r2SCAN+U predicts that the calcium vanadium oxide Ca5V3O13 in #2 has a volumetric mass density of 3.26 g/cm^3.
r2SCAN+rVV10 predicts that Ca3GeSe2S2 in #144 has a modulus of rigidity (G) of 31 GPa and an E-modulus of 77 GPa.
r2SCAN gives the (11-21) surface of NaSr3Mn4O12 in P-3m1 a surface energy γ of 0.9 J m⁻².
optB86b-vdW gives K3NaCu4Se4 in P4mm a formation energy from the elements of -0.6 eV per atom.
As measured, NiAl2O4 (Fd-3m) has a density of 4.45 g/cm³ (293 K). r2SCAN predicts that inverse spinel nickel aluminate in #74 has a volumetric mass density of 4.53 g/cm^3, a formation energy with respect to competing phases of 19 meV/atom and a cohesive energy (E_coh) of 6.00 eV per atom.
r2SCAN+rVV10 predicts that ThLa4Se4S4 in #82 has a net magnetic moment μ of 0.0 μB/atom.
HSE06 predicts that SnCd2PbAg4S8 in #81 has a bandgap calculated with spin–orbit coupling (SOC) of 0.90 eV.
r2SCAN+rVV10 gives β-tetraphosphorus trisulfide diiodide(210) a surface energy γ of 0.1 J m⁻².
r2SCAN gives GaMg15Si15BAs32(101) in #1 (remark: may be polar) a surface energy γ of 0.7 J m⁻².
HSE06 predicts that In4(P2O7)3 in C2 has a theoretical band-gap energy of 5.4 eV.
r2SCAN gives W3Al2Li2TeO16 in #3 a volumetric mass density of 6.78 g/cm^3, a formation energy with respect to competing phases of 27 meV/atom and a cohesive energy (E_coh) of 5.76 eV per atom.
In experiments on Ba(N3)2 (P21/m), the density is 3.22 g/cm³. HSE06 gives Ba(N3)2 (barium azide) in #70 a theoretical minimum direct band gap of 5.03 eV, a bandgap calculated with spin–orbit coupling (SOC) of 4.95 eV, a volumetric mass density of 2.99 g/cm^3 and a formation energy with respect to competing phases of 98 meV/atom.
r2SCAN predicts that the (100) surface of ScAg3 in I4/mmm has a surface energy γ of 1.2 J m⁻².
r2SCAN gives TiVCN in P4/nmm a cell volume per atom of 9 Å³/atom.
r2SCAN predicts that TcAl7MgAg7F32 in #1 has a theoretical band-gap energy of 2.4 eV.
G0W0 with spin-orbit coupling gives Cs2O2 (cesium peroxide) in #71 a theoretical band-gap energy of 4.0 eV.
G₀W₀@r2SCAN gives K6PdPtH2S4O12Cl4 in #1 (start: r²SCAN) a smallest vertical quasi-particle gap at the G₀W₀ level with an r²SCAN reference of 5.13 eV and a minimum direct gap minus fundamental gap from G0W0 on top of r2SCAN of 0.02 eV.
r2SCAN gives the protactinium uranium tantalum carbide Pa2UTa3C6 in #193 a cell volume per atom of 13 Å³/atom.
r2SCAN predicts that BaPd3Al2 intermetallic in #191 has a bulk modulus of 98 GPa.
r2SCAN predicts that K3MoO5H in #62 has a hole self-trapping energy of 1.04 eV, a position of the hole polaron level relative to the valence band edge of 2.17 eV and an O-centered hole polaron level depth of 2.17 eV.
r2SCAN predicts that Ga4Rh2O9 in P-3c1 has a cell volume per atom of 10 Å³/atom.
r2SCAN gives the yttrium hafnium nitride Y3HfN4 in #166 a volumetric mass density of 7.59 g/cm^3, a formation energy with respect to competing phases of 15 meV/atom, a cohesive energy (E_coh) of 6.70 eV per atom and a total density of states (TDOS) at EF of 0.15 per eV per atom.
r2SCAN predicts that the yttrium indium bismuth arsenide Y4InBi3As in #129 has a net magnetic moment μ of 0.0 μB/atom.
r2SCAN gives TiCuZn2 intermetallic in #123 a net magnetic moment μ of 0.0 μB/atom.